Computed values

Calculations on K3BS3 in P21/c, no. 14 with r2SCAN+rVV10 yield a B–S nearest-neighbor distance of 1.83 angstrom, a K–B nearest-neighbor distance of 3.03 angstrom and a K–S nearest-neighbor distance of 3.13 angstrom.
Calculations on Ni2PdSi in Cmcm, no. 63 with r2SCAN yield a Ni–Si nearest-neighbor distance of 2.29 angstrom and a Pd–Si nearest-neighbor distance of 2.42 angstrom.
With r2SCAN+rVV10, we obtain for Ca8Sb5P in I-4, no. 82 a Ca–P nearest-neighbor distance of 2.96 angstrom and a Ca–Sb nearest-neighbor distance of 3.12 angstrom.
With r2SCAN+rVV10, we obtain for Ba4AsPO in Cmcm, no. 63 a Ba–O nearest-neighbor distance of 2.56 angstrom, a Ba–P nearest-neighbor distance of 3.18 angstrom and a Ba–As nearest-neighbor distance of 3.25 angstrom.
Calculations on IrPtIn2 in P4/mmm, no. 123 with r2SCAN yield an Ir–In nearest-neighbor distance of 2.80 angstrom and a Pt–In nearest-neighbor distance of 2.88 angstrom.
With r2SCAN+rVV10, we obtain for C11H10N2O6 in P-1, no. 2 a C–H nearest-neighbor distance of 1.08 angstrom, a C–O nearest-neighbor distance of 1.21 angstrom, an O–N nearest-neighbor distance of 1.23 angstrom, a d_NN(C–C) of 1.38 angstrom and a C–N nearest-neighbor distance of 1.39 angstrom.
Calculations on BaCuO2 in R-3m, no. 166 with r2SCAN yield a Cu–O nearest-neighbor distance of 1.72 angstrom and a Ba–O nearest-neighbor distance of 2.69 angstrom.
Calculations on ScMgNi10 in Pmmm, no. 47 with r2SCAN yield a d_NN(Ni–Ni) of 2.34 angstrom, a Mg–Ni nearest-neighbor distance of 2.70 angstrom and a Sc–Ni nearest-neighbor distance of 2.71 angstrom.
Calculations on V4Cr2Ge3C3 in C2/c, no. 15 with r2SCAN yield a V–C nearest-neighbor distance of 2.02 angstrom, a Cr–C nearest-neighbor distance of 2.04 angstrom and a Cr–Ge nearest-neighbor distance of 2.57 angstrom.
With r2SCAN, we obtain for BaPt2Al2 in P21/c, no. 14 a Pt–Al nearest-neighbor distance of 2.43 angstrom and a Ba–Pt nearest-neighbor distance of 3.30 angstrom.
With r2SCAN, we obtain for KSrZn2F8 in I-4, no. 82 a Zn–F nearest-neighbor distance of 1.86 angstrom, a Sr–F nearest-neighbor distance of 2.48 angstrom and a K–F nearest-neighbor distance of 2.62 angstrom.
Calculations on C5H6OS in P21/c with r2SCAN+rVV10 yield a C–H nearest-neighbor distance of 1.08 angstrom, a C–O nearest-neighbor distance of 1.34 angstrom and a C–S nearest-neighbor distance of 1.72 angstrom.